DFT results

MgPb₃S₄ (magnesium lead sulfide) (space group R3̄m) / PET-MAD-S 1.6 (machine-learned potential) / G_Hill 29.22 GPa / isotropic Young's modulus in the Voigt–Reuss–Hill (VRH) scheme 75.44 GPa / c11 89.27 GPa / c12 40.18 GPa / c13 46.27 GPa / c33 99.71 GPa
AgLaCdF₆ (silver lanthanum cadmium fluoride) (space group P6̄) / RS-DDH / calculated E_gap 5.8 eV
intermetallic LaRhPdGa₂ (space group I4̄m2), Ag replacing Pd, 1 in every 5 substituted / DFT (PBEsol) / energy of substitution 1.4 eV
rock-salt SrS(001) (space group Fm3̄m), film thickness 12.0 Å / DFT-LDA / EA 2.4 eV
intermetallic Ca₂PtZn₃Ga₄ (space group P4̄m2), neutral antisite Ga on the Ca sublattice, supercell size: 30 atoms, reference: pure elements / r²SCAN+SOC (remark: doubtful: it includes the strain energy of another functional's geometry) / defect formation energy 2.8 eV
HfZr₂SiC₄(112̄0) (space group P3m1), film thickness 5.2 Å / HSE06 hybrid DFT / ionisation energy 3.3 eV
A-site-ordered perovskite LaCr₄Cu₃O₁₂, N replacing O, 1 in every 24 substituted / DFT (PBEsol) / energy of substitution 3.1 eV
intermetallic Ti₅Rh₃ (space group Im3̄m), neutral Rh vacancy, 32 atoms/cell / OFR2 / electronic density of states near the Fermi level (within about 0.4 eV) 1.088 states/eV per atom